With DFT-r2SCAN, we obtain for Ti at the Hf position paired with Sc at the Hf position (Ti<sub>Hf</sub>–Sc<sub>Hf</sub>) in monoclinic HfO<sub>2</sub> in P2<sub>1</sub>/c, no. 14 (charge -1, atom: Sc with 7 O at 2.06 to 2.31 Å, part of the defect) a Sc Bader charge q (ground state) of 2.11 e.
With rev-vdW-DF2, we obtain for Sc single atom on a free-standing 1H-TaS<sub>2</sub> monolayer with a single O-for-S substitution in the top S layer (adatom site after deposition from below) a Q<sub>B</sub>(Sc) of 1.58 e, a Sc magnetic moment (Hirshfeld) of 0.00 μ_B, a total magnetization of 0.0 μ_B, a nearest-neighbour Sc–S distance of 2.33 Å and a nearest-neighbour Sc–Ta distance of 3.23 Å.
With DFT-r2SCAN, we obtain for a vacancy of Sc next to interstitial H in cubic Sc2O3 in Ia-3 (charge 0, on the Sc site with 6 O at 2.08 to 2.16 Å) a QTAIM charge of a single Sc atom 3.4 Å away from the defect centre of 2.08 e, an average partial charge from Bader analysis of 2 scandium atoms 3.5 Å away from the defect center of 2.07 e, an average partial charge from Bader analysis of 2 oxygen atoms 3.7 Å away from the defect center of -1.38 e, a QTAIM charge of a single Sc atom 3.7 Å away from the defect centre of 2.02 e and a QTAIM charge of a single O atom 4.8 Å away from the defect centre of -0.79 e.
Calculations on substitutional Sc on the Nb site at the maximum of the generalized stacking fault energy (GSFE) curve for 1/2[1-11] slip on the (110) plane in Nb in Im-3m, no. 229 with DFT-r2SCAN yield a Bader charge of Sc at the site nearest the fault plane of 1.27 e, a distance between scandium and its closest atom, for Sc on the site nearest the fault plane of 2.908 Å, a Bader charge of Sc far from the fault of 1.29 e, a shortest bond length of Sc in the bulk-like region away from the fault of 2.937 Å and a defect relaxation volume away from the fault, in the bulk-like region of 3.9 Å³.
With DFT-r2SCAN, we obtain for Sc diffusion by exchange with a vacancy in TaSi<sub>2</sub> in P6<sub>2</sub>22, no. 180 (substitutional on the Ta site, paired with V_Ta) a Q<sub>B</sub>(Sc, TS) from Bader charge analysis of 1.37 e, a magnetic moment of Sc at the transition state of 0 μ_B, a transition-state relaxation volume of 8.4 Å³, a d<sub>min</sub>(Sc-Si) at the TS of 2.60 Å and a d<sub>min</sub>(Sc-Ta) at the TS of 3.22 Å.